Within harmonic transition-state theory on r2SCAN+rVV10//rev-vdW-DF2, the formation of surface-bound cyclopentadienyl and SiI3 from adsorbed cyclo[CH(SiI3)CHCHCHCH] on the Ni termination of δ-Ni2Si(100) (lattice constants b < a < c) (remark: the same calculation in rev-vdW-DF2 missed its lab check on barriers) is found to have a log10(kf/s⁻¹) at 200 °C of 6.0, a log10(kf/s⁻¹) at 300 °C of 7.3, a log10(kf/s⁻¹) at 400 °C of 8.3, a common logarithm of the rate constant of the back reaction in s⁻¹ per site, at 300 °C and unit coverages of -7.5 and a log10 of the reactive sticking probability at 300 °C of 0.0.